[r²SCAN+rVV10] hydroxylated bixbyite In2O3(111), with 3.4 bridging OH per nm², after adsorbing 1.1 HF per nm², 1.78 nm² cell (remark: a rebuilt layer, which a real surface needn't reach): mean net atomic charge (Bader) of added F with 1 In neighbours = -0.79 e, average F–In bond length of added F bonded to 1 In = 2.060 Å
[r²SCAN+rVV10] H-adsorbed Si(100) (θ = 3.4 H/nm², clean starting surface: p(2×2), buckled dimers), 1.18 nm² cell: mean net atomic charge (Bader) of added H with 1 Si neighbours = -0.67 e, average H–Si bond length of added H bonded to 1 Si = 1.492 Å
[r²SCAN+rVV10] hydroxylated (-111) surface of monoclinic HfO2 (2.3 μ1-OH and 2.3 bridging OH per nm²) with 3.1 HCl per nm² adsorbed, 1.31 nm² cell (remark: a rebuilt layer, which a real surface needn't reach): mean net atomic charge (Bader) of added Cl with 1 Hf neighbours = -0.72 e, average Cl–Hf bond length of added Cl bonded to 1 Hf = 2.562 Å
[r²SCAN+rVV10] initially bare α-Al2O3(0001) with 2.9 × 10¹⁴ O atoms/cm² each replaced by 2 F, 1.37 nm² cell: mean net atomic charge (Bader) of added F with 2 Al neighbours = -0.90 e, average F–Al bond length of added F bonded to 2 Al = 1.835 Å
[r²SCAN+rVV10] (0001) surface of GaN, three quarters of its topmost gallium atoms capped by OH and the remainder by H2O, following adsorption of 3.8 HF per square nanometer, 1.05 nm² cell (remark: a rebuilt layer, which a real surface needn't reach; the polar slab has an unscreened field; the starting surface has a lower form): mean net atomic charge (Bader) of added H with 1 N neighbours = 0.41 e, average H–N bond length of added H bonded to 1 N = 1.023 Å
[r²SCAN+rVV10] rearranged form of amorphous Si3N4 with F and NH, after replacing 3.4 N per nm² by 3 F each, 1.16 nm² cell (remark: a rebuilt layer, which a real surface needn't reach; one patch of a glass that a learned potential made): mean net atomic charge (Bader) of added F with 1 Si neighbours = -0.87 e, average F–Si bond length of added F bonded to 1 Si = 1.583 Å
[r²SCAN+rVV10] initially adsorbate-free β-Ga2O3(010) surface in a rearranged configuration, at an adsorbed HF loading of 5.1/nm², 1.37 nm² cell (remark: a rebuilt layer, which a real surface needn't reach): mean net atomic charge (Bader) of added F with 1 Ga neighbours = -0.75 e, average F–Ga bond length of added F bonded to 1 Ga = 1.779 Å
[r²SCAN+rVV10] initially clean Ru(0001) after adsorption of 7.9 F atoms per nm², 0.76 nm² cell: mean QTAIM charge of added fluorine bonded to 3 neighbouring Ru in an fcc hollow = -0.63 e, mean bond length d_F–Ru of an fcc-site F adatom bonded to 3 Ru = 2.236 Å
[r²SCAN+rVV10] a rearranged form of fluorinated rutile TiO2(110), with terminal F and bridging F, after replacing 0.9 O per nm² by 2 F each, 1.15 nm² cell (remark: sensitive to the slab's thickness): mean net atomic charge (Bader) of added F with 1 Ti neighbours = -0.56 e, average F–Ti bond length of added F bonded to 1 Ti = 1.732 Å
[r²SCAN+rVV10] initially clean Cu(110) after adsorption of 8.4 F atoms per nm², 0.72 nm² cell: mean net atomic charge (Bader) of added F with 2 Cu neighbours = -0.67 e, average F–Cu bond length of added F bonded to 2 Cu = 1.904 Å
[r²SCAN+rVV10] HCl/hydroxylated m-ZrO2(-111), θ(HCl) = 4.5 nm⁻², bridging OH before adsorption 4.5 nm⁻², 1.33 nm² cell (remark: a rebuilt layer, which a real surface needn't reach): mean net atomic charge (Bader) of added Cl with 1 Zr neighbours = -0.69 e, average Cl–Zr bond length of added Cl bonded to 1 Zr = 2.524 Å
[r²SCAN+rVV10] restructured amorphous SiO2 surface bearing OH groups following uptake of 2.8 HCl per nm², 1.45 nm² cell (remark: a rebuilt layer, which a real surface needn't reach; one patch of a glass that a learned potential made): mean net atomic charge (Bader) of added H with 1 O neighbours = 0.66 e, average H–O bond length of added H bonded to 1 O = 1.003 Å
[r²SCAN+rVV10] surface formed by adsorbing HBr on bare MgO(100) at an areal density of 11.4 nm⁻², 1.41 nm² cell (remark: a rebuilt layer, which a real surface needn't reach): mean net atomic charge (Bader) of added Br with 2 Mg neighbours = -0.82 e, average Br–Mg bond length of added Br bonded to 2 Mg = 2.610 Å
[r²SCAN+rVV10] initially clean Pt(111) after adsorption of 15.0 H atoms per nm², 0.80 nm² cell (remark: a rebuilt layer, which a real surface needn't reach; r2SCAN+rVV10's magnetism here may be an artefact): mean net atomic charge (Bader) of added H with 1 Pt neighbours = 0.03 e, average H–Pt bond length of added H bonded to 1 Pt = 1.541 Å
[r²SCAN+rVV10] AlN(10-10), with one F on each top Al and one H on each top N, after replacing 2.2 N per nm² by 3 F each, 0.93 nm² cell (remark: a rebuilt layer, which a real surface needn't reach): mean net atomic charge (Bader) of added F with 2 Al neighbours = -0.92 e, average F–Al bond length of added F bonded to 2 Al = 1.842 Å
[r²SCAN+rVV10] initially bare Ge(100), with buckled dimers (p(2×2)), after adsorbing 0.8 HCl per nm², 1.28 nm² cell: mean net atomic charge (Bader) of added Cl with 1 Ge neighbours = -0.57 e, average Cl–Ge bond length of added Cl bonded to 1 Ge = 2.190 Å
[r²SCAN+rVV10] hydroxylated rutile SnO2(110), with 4.7 terminal OH and 4.7 bridging OH per nm², after adsorbing 4.7 HF per nm², 1.29 nm² cell (remark: sensitive to the slab's thickness): mean net atomic charge (Bader) of added H with 1 O neighbours = 0.61 e, average H–O bond length of added H bonded to 1 O = 0.967 Å
[r²SCAN+rVV10] O adsorbed on clean RuAl(110), coverage 12.0 nm⁻², 1.00 nm² cell (remark: a rebuilt layer, which a real surface needn't reach; r2SCAN+rVV10's magnetism here may be an artefact; this coverage is unstable against its neighbours, or a lower structure was missed): mean Bader charge (added O bonded to 2 Al and 1 Ru) = -1.59 e, mean O-Al bond length (added O bonded to 2 Al and 1 Ru) = 1.750 Å, mean O-Ru bond length (added O bonded to 2 Al and 1 Ru) = 2.252 Å
[r²SCAN+rVV10] initially clean Al(100) after adsorption of 6.3 H atoms per nm², 1.27 nm² cell: mean net atomic charge (Bader) of added H with 2 Al neighbours = -0.85 e, average H–Al bond length of added H bonded to 2 Al = 1.743 Å